Calculated properties

formula	case	functional	remark	result
amorphous Al2O3 with 7.2 OH per nm²	reaction O-H* + WCl5 → O-WCl4* + HCl at a full inhibitor layer of acetylacetone (enol) (bound by Hacac + OH* → C5H7O2* + H2O; 3.6 per nm²), 1.11 nm² cell, gas at 10 Pa	transition-state theory on HSE06-D3(BJ)//r²SCAN+rVV10	not checked against measurements; a surface atom is drawn up, over an unknown barrier; an unconfirmed saddle; one patch of a glass that a learned potential made; the slab has a lower form; with estimated vibrations	log10 of the net rate per site in s⁻¹, ignoring competing reactions (250 °C) -9.7; log10 of the net rate per site in s⁻¹, ignoring competing reactions (400 °C) -7.7; log10 of the net rate per site in s⁻¹, ignoring competing reactions (550 °C) -6.4
β-Si3N4(0001) with 6.0 OH/nm² and 6.0 NH/nm²	reaction O-H* + HfCpCl3 → O-Hf(C5H5)Cl2* + HCl (HfCpCl3 = trichloro(cyclopentadienyl)hafnium), 1.50 nm² surface unit cell, gas-phase pressure of 10 Pa	transition-state theory on ωB97M-V//r²SCAN+rVV10	r2SCAN+rVV10 missed its lab check on sticking probabilities; includes a surface proton's move; the slab has a lower form	log10 of the net rate per site in s⁻¹, ignoring competing reactions (150 °C) 0.1; log10 of the net rate per site in s⁻¹, ignoring competing reactions (250 °C) 0.0; log10 of the net rate per site in s⁻¹, ignoring competing reactions (350 °C) -0.3; log10 of the net rate per site in s⁻¹, ignoring competing reactions (450 °C) -0.5
amorphous HfO2 film surface with an areal OH density of 6.7/nm²	reaction O-H* + HfCl4 → O-HfCl3* + HCl at a full inhibitor layer of butylamine (bound by BuNH2 + OH* → C4H10N* + H2O; 4.2 per nm²), 1.19 nm² surface unit cell, gas-phase pressure of 10 Pa	transition-state theory on rev-vdW-DF2//r²SCAN+rVV10	not checked against measurements; from a constrained structure, not a true saddle; one patch of a glass that a learned potential made; the top may be a constrained point on the way into the layer; with estimated vibrations	log10 of the net rate per site in s⁻¹, ignoring competing reactions (150 °C) -2.3; log10 of the net rate per site in s⁻¹, ignoring competing reactions (250 °C) -2.1; log10 of the net rate per site in s⁻¹, ignoring competing reactions (350 °C) -2.0
amorphous SiO2 film surface with an areal OH density of 4.1/nm²	reaction [C2H3O2]* + HfCp2Me2 → Me* + [C2H3O2]Hf(C5H5)2Me (HfCp2Me2 = bis(cyclopentadienyl)dimethylhafnium) at a full inhibitor layer of acetic acid (bound by AcOH + OH* → C2H3O2* + H2O; 3.4 per nm²), less one molecule per cell,, 1.45 nm² surface unit cell, gas-phase pressure of 10 Pa	transition-state theory on optB88-vdW//r²SCAN+rVV10	not checked against measurements; from a constrained structure, not a true saddle; one patch of a glass that a learned potential made; the slab has a lower form; the true top may be higher; with estimated vibrations	log10 of the net rate per site in s⁻¹, ignoring competing reactions (150 °C) -12.3; log10 of the net rate per site in s⁻¹, ignoring competing reactions (250 °C) -10.3; log10 of the net rate per site in s⁻¹, ignoring competing reactions (350 °C) -8.9